Calculated properties

compound; space group; system; theory; remark; phonon frequency (below which 50% of the heat is carried) [THz]; phonon mean free path (below which 50% of the heat is carried) [nm]
4H-silicon carbide; P6_3mc; substitutional potassium on the silicon site, 4H, Si(k) site, q = +1, 2 unpaired electrons, phonon scattering by free carriers neglected, 1e20 defects/cm³, T = 300 K, relaxation-time approximation; HSE06 (partly with r2SCAN force constants) + T-matrix and Boltzmann transport; "the same calculation in r2SCAN missed its lab check on dopants that give free carriers; the defect's scattering is probably a little low; leaves out scattering by the defect's spin or reorientation; from a small supercell, whose images affect the defect strongly"; 2.6; 1400
MgO (magnesium oxide); -; interstitial phosphorus, defects of charge -1 at 1×10²⁰ cm⁻³, 300 K, single-mode relaxation time approximation, no scattering by free electrons or holes; HSE06 (partly with r2SCAN force constants) + T-matrix and Boltzmann transport; "the same calculation in r2SCAN missed its lab check on dopants that give free carriers; the defect's scattering is probably a little low"; 5.7; 25
ZnTe (zinc telluride); -; substitutional tin on the zinc site, q = 0, Sn displaced into an interstitial–vacancy-like geometry, n_def = 1 × 10²⁰ cm⁻³, T = 300 K, BTE-RTA; PBEsol (partly with r2SCAN force constants) + T-matrix and Boltzmann transport; the same calculation in r2SCAN missed its lab check; 0.79; 280
bixbyite indium oxide; Ia-3; substitutional zinc on the indium site, In site of C2 symmetry, q = +3, 2 unpaired e⁻, no free-carrier scattering, n_d = 1×10²⁰ cm⁻³, T = 300 K, RTA; r2SCAN + T-matrix and Boltzmann transport; "this method missed its lab check on dopants that give free carriers; the defect's scattering is probably a little low; leaves out scattering by the defect's spin or reorientation; rough, as an atom is too loosely held to be harmonic; sensitive to a small gap between the defect's levels"; 1.7; 62
wurtzite AlN; P63mc; Fe on Al's site, charge +2, 3 unpaired electrons, no free-carrier scattering, 1e20 defects/cm³, 300 K, relaxation-time approximation; r2SCAN + T-matrix and Boltzmann transport; "this method missed its lab check on dopants that give free carriers; the defect's scattering is probably a little low; leaves out scattering by the defect's spin or reorientation; rough, as its electronic state depends on the k-points; the force constants are rough"; 3.2; 310
zincblende boron phosphide; -; interstitial titanium, RTA at 300 K, q = +1, S = 3/2, n_def = 1×10²⁰ cm⁻³, without phonon–carrier scattering; r2SCAN + T-matrix and Boltzmann transport; "this method missed its lab check on dopants that give free carriers; leaves out scattering by the defect's spin or reorientation"; 3.4; 800
ZnInGaO4; R3m; Ce on In's site, ordered model, charge +1, no free-carrier scattering, 1e20 defects/cm³, 300 K, relaxation-time approximation; HSE06 (partly with r2SCAN force constants) + T-matrix and Boltzmann transport; "the same calculation in r2SCAN missed its lab check on dopants that give free carriers; the defect's scattering is probably a little low; the real, disordered material conducts heat much less well"; 1.7; 170